Calculated properties

We ran DFT (LDA) on Ti3N4 (space group #12) (remark: without LO-TO splitting) and found that its ω_max(Γ) is 786 cm-1.